Computed values

[r²SCAN+rVV10] Aea2 Si2CN4(100) on Im-3m Ta(100) (remark: an idealized interface; this method failed its lab check): inverse interfacial capacitance density in the static limit = -1.8 m²/F, ΔEOT in the static (relaxed-ion) limit = -0.6 Å
[r²SCAN+rVV10] Pca21 HfO2(100) on I4/mmm WSi2(001) (remark: an idealized interface; this method failed its lab check): inverse interfacial capacitance density in the static limit = 0.2 m²/F, ΔEOT in the static (relaxed-ion) limit = 0.1 Å
[r²SCAN+rVV10] TaC(100) covered by AlF3(01-12) (remark: an idealized interface; this method failed its lab check): inverse interfacial capacitance density in the static limit = -4.8 m²/F, ΔEOT in the static (relaxed-ion) limit = -1.6 Å
[r²SCAN+rVV10] WN(0001) covered by Ta2O5(100) (remark: an idealized interface; this method failed its lab check): inverse interfacial capacitance density in the static limit = -0.4 m²/F, ΔEOT in the static (relaxed-ion) limit = -0.1 Å
[r²SCAN+rVV10] Mo(100) covered by AlGaN2(010) (remark: an idealized interface; this method failed its lab check): inverse interfacial capacitance density in the static limit = -1.7 m²/F, ΔEOT in the static (relaxed-ion) limit = -0.6 Å
[r²SCAN+rVV10] Al(110) covered by SiO2(100) [P4_12_12] (remark: an idealized interface; this method failed its lab check): inverse interfacial capacitance density in the static limit = 1.5 m²/F, ΔEOT in the static (relaxed-ion) limit = 0.5 Å
[r²SCAN+rVV10] ML WS2 covered by rhombohedral LaAlO3(01-12) (distorted by relaxation) (remark: an idealized interface; this method failed its lab check): inverse interfacial capacitance density in the static limit = 5.7 m²/F, ΔEOT in the static (relaxed-ion) limit = 2.0 Å
[r²SCAN+rVV10] TiAl(110) covered by PbZrO3(001) (distorted by relaxation) (remark: carriers leaked into the film; it rests on a soft mode; an idealized interface; this method failed its lab check): inverse interfacial capacitance density in the static limit = -1.8 m²/F, ΔEOT in the static (relaxed-ion) limit = -0.6 Å
[r²SCAN+rVV10] Pt(111) covered by HfO2(011) [Pbca] (remark: an idealized interface; this method failed its lab check): inverse interfacial capacitance density in the static limit = -1.7 m²/F, ΔEOT in the static (relaxed-ion) limit = -0.6 Å
[r²SCAN+rVV10] Si(111) covered by β-Si3N4 (remark: an idealized interface; not checked against measurements): inverse interfacial capacitance density in the static limit = 11.6 m²/F, ΔEOT in the static (relaxed-ion) limit = 4.0 Å
[r²SCAN+rVV10] RuAl(110) covered by rhombohedral LaAlO3(11-20) (distorted by relaxation) (remark: an idealized interface; this method failed its lab check): inverse interfacial capacitance density in the static limit = 0.4 m²/F, ΔEOT in the static (relaxed-ion) limit = 0.1 Å
[r²SCAN+rVV10] Fm-3m CaF2(110) on Fm-3m TiN(100) (remark: an idealized interface; this method failed its lab check): inverse interfacial capacitance density in the static limit = -1.1 m²/F, ΔEOT in the static (relaxed-ion) limit = -0.4 Å
[r²SCAN+rVV10] Fd-3m ZnGa2O4(100) on Fm-3m Rh(100) (remark: an idealized interface; this method failed its lab check): inverse interfacial capacitance density in the static limit = 0.0 m²/F, ΔEOT in the static (relaxed-ion) limit = 0.0 Å
[r²SCAN+rVV10] TiAl(001) covered by BaF2(110) (remark: an idealized interface; this method failed its lab check): inverse interfacial capacitance density in the static limit = -2.6 m²/F, ΔEOT in the static (relaxed-ion) limit = -0.9 Å
[r²SCAN+rVV10] P42/nmc ZrO2(001) on Fm-3m Ni(100) (remark: an idealized interface; this method failed its lab check): inverse interfacial capacitance density in the static limit = 1.1 m²/F, ΔEOT in the static (relaxed-ion) limit = 0.4 Å
[r²SCAN+rVV10] ML WS2 covered by CaZrO3(100) (remark: an idealized interface; this method failed its lab check): inverse interfacial capacitance density in the static limit = 6.5 m²/F, ΔEOT in the static (relaxed-ion) limit = 2.2 Å
[r²SCAN+rVV10] Ir(100) covered by LaOCl(001) (remark: an idealized interface; this method failed its lab check): inverse interfacial capacitance density in the static limit = -0.5 m²/F, ΔEOT in the static (relaxed-ion) limit = -0.2 Å
[r²SCAN+rVV10] TaC(100) covered by tetragonal ZrO2(001) (remark: an idealized interface; this method failed its lab check): inverse interfacial capacitance density in the static limit = -0.9 m²/F, ΔEOT in the static (relaxed-ion) limit = -0.3 Å
[r²SCAN+rVV10] NiSi(001) covered by tetragonal ZrO2(001) (remark: an idealized interface; this method failed its lab check): inverse interfacial capacitance density in the static limit = -0.9 m²/F, ΔEOT in the static (relaxed-ion) limit = -0.3 Å
[r²SCAN+rVV10] MoN(11-20) covered by ZrSiO4(110) (remark: an idealized interface; this method failed its lab check): inverse interfacial capacitance density in the static limit = 1.2 m²/F, ΔEOT in the static (relaxed-ion) limit = 0.4 Å
[r²SCAN+rVV10] Mo(110) covered by trigonal SiO2(10-10) (remark: an idealized interface; this method failed its lab check): inverse interfacial capacitance density in the static limit = -2.5 m²/F, ΔEOT in the static (relaxed-ion) limit = -0.9 Å
[r²SCAN+rVV10] Ni(111) covered by SrF2(111) (remark: an idealized interface; this method failed its lab check): inverse interfacial capacitance density in the static limit = -0.5 m²/F, ΔEOT in the static (relaxed-ion) limit = -0.2 Å
[r²SCAN+rVV10] bcc W(110) covered by La2Hf2O7(110) (remark: an idealized interface; this method failed its lab check): inverse interfacial capacitance density in the static limit = 1.6 m²/F, ΔEOT in the static (relaxed-ion) limit = 0.5 Å
[r²SCAN+rVV10] Ru(10-11) covered by cubic C(100) (remark: carriers leaked into the film; an idealized interface; this method failed its lab check): inverse interfacial capacitance density in the static limit = -2.6 m²/F, ΔEOT in the static (relaxed-ion) limit = -0.9 Å
[r²SCAN+rVV10] RuAl(110) covered by Mg(OH)2(0001) (remark: an idealized interface; this method failed its lab check): inverse interfacial capacitance density in the static limit = -9.1 m²/F, ΔEOT in the static (relaxed-ion) limit = -3.1 Å
[r²SCAN+rVV10] Fm-3m MgO(100) on Fm-3m TiN(100) (remark: an idealized interface; this method failed its lab check): inverse interfacial capacitance density in the static limit = 0.6 m²/F, ΔEOT in the static (relaxed-ion) limit = 0.2 Å
[r²SCAN+rVV10] bcc W(111) covered by trigonal La2O3(0001) (remark: an idealized interface; this method failed its lab check): inverse interfacial capacitance density in the static limit = 0.8 m²/F, ΔEOT in the static (relaxed-ion) limit = 0.3 Å
[r²SCAN+rVV10] P-3m1 La2O3(0001) on Im-3m Nb(111) (remark: an idealized interface; this method failed its lab check): inverse interfacial capacitance density in the static limit = -0.5 m²/F, ΔEOT in the static (relaxed-ion) limit = -0.2 Å
[r²SCAN+rVV10] P42/mnm MgF2(101) on P42/mnm MoO2(100) (remark: an idealized interface; this method failed its lab check): inverse interfacial capacitance density in the static limit = 0.9 m²/F, ΔEOT in the static (relaxed-ion) limit = 0.3 Å
[r²SCAN+rVV10] Cu(111) covered by cubic LaAlO3(110) (distorted by relaxation) (remark: an idealized interface; this method failed its lab check): inverse interfacial capacitance density in the static limit = 0.7 m²/F, ΔEOT in the static (relaxed-ion) limit = 0.3 Å
[r²SCAN+rVV10] Pd(100) covered by YOF(0001) (remark: an idealized interface; this method failed its lab check): inverse interfacial capacitance density in the static limit = 1.2 m²/F, ΔEOT in the static (relaxed-ion) limit = 0.4 Å
[r²SCAN+rVV10] P63mc AlN(11-20) on P4/mmm TiAl(101) (remark: an idealized interface; this method failed its lab check): inverse interfacial capacitance density in the static limit = -0.8 m²/F, ΔEOT in the static (relaxed-ion) limit = -0.3 Å